Calculated properties

Compound, Space group, Method, Remark, Result
Mo₃B₂, "P4/mbm, #127", RPBE + Boltzmann transport, the same calculation in r2SCAN missed its lab check, "electron mean free path at 295 K, as ρλ over the phonon-limited resistivity (along a) 4.06 nm; electron mean free path at 295 K, as ρλ over the phonon-limited resistivity (along c) 3.52 nm; current-weighted electron mean free path at 295 K (along a) 4.51 nm; current-weighted electron mean free path at 295 K (along c) 4.03 nm"
LaNi2Si, R-3m, RPBE + Boltzmann transport, the same calculation in r2SCAN missed its lab check, "electron mean free path at 295 K, as ρλ over the phonon-limited resistivity (along a) 6.46 nm; electron mean free path at 295 K, as ρλ over the phonon-limited resistivity (along c) 4.88 nm; current-weighted electron mean free path at 295 K (along a) 7.18 nm; current-weighted electron mean free path at 295 K (along c) 5.60 nm"
Ta₃B₂, "P4/mbm, #127", r2SCAN+SOC + Boltzmann transport, the same calculation in r2SCAN missed its lab check, "electron mean free path at 295 K, as ρλ over the phonon-limited resistivity (along a) 15.7 nm; electron mean free path at 295 K, as ρλ over the phonon-limited resistivity (along c) 16.8 nm; current-weighted electron mean free path at 295 K (along a) 17.1 nm; current-weighted electron mean free path at 295 K (along c) 17.7 nm"
Heusler Ni₂HfAl, -, PBEsol + Boltzmann transport, the same calculation in r2SCAN missed its lab check; the mean free path is too short for Boltzmann transport to be reliable, "electron mean free path at 295 K, as ρλ over the phonon-limited resistivity 2.60 nm; current-weighted electron mean free path at 295 K 3.07 nm"
LuNi₂Ge₂, "I4/mmm, #139", RPBE + Boltzmann transport, the same calculation in r2SCAN missed its lab check, "electron mean free path at 295 K, as ρλ over the phonon-limited resistivity (along a) 3.80 nm; electron mean free path at 295 K, as ρλ over the phonon-limited resistivity (along c) 5.20 nm; current-weighted electron mean free path at 295 K (along a) 4.83 nm; current-weighted electron mean free path at 295 K (along c) 5.82 nm"
cuprostibite (dicopper antimonide), -, RPBE + Boltzmann transport, the same calculation in r2SCAN missed its lab check, "electron mean free path at 295 K, as ρλ over the phonon-limited resistivity (along a) 9.56 nm; electron mean free path at 295 K, as ρλ over the phonon-limited resistivity (along c) 9.57 nm; current-weighted electron mean free path at 295 K (along a) 10.1 nm; current-weighted electron mean free path at 295 K (along c) 10.1 nm"
Li2AuIn, F-43m, r2SCAN+SOC + Boltzmann transport, the same calculation in r2SCAN missed its lab check, "electron mean free path at 295 K, as ρλ over the phonon-limited resistivity 10.7 nm; current-weighted electron mean free path at 295 K 11.0 nm"
HfIr3, Pm-3m, RPBE + Boltzmann transport, the same calculation in r2SCAN missed its lab check, "electron mean free path at 295 K, as ρλ over the phonon-limited resistivity 6.60 nm; current-weighted electron mean free path at 295 K 8.60 nm"